Calculated properties

[the Boltzmann equation for a metal (r2SCAN, scaled by Ziman's formula, with PBEsol's spin-orbit correction)] Pd6PaLi [P4/mmm]: electrical resistivity due to phonon scattering at 77 K in the Ziman approximation, using r2SCAN with any correction for spin-orbit interaction = 2.37 μΩ-cm
[the Boltzmann equation for a metal (r2SCAN, scaled by Ziman's formula, with PBEsol's spin-orbit correction)] Nb2SnC MAX phase [P63/mmc]: electrical resistivity due to phonon scattering at 77 K in the Ziman approximation, using r2SCAN with any correction for spin-orbit interaction = 2.33 μΩ-cm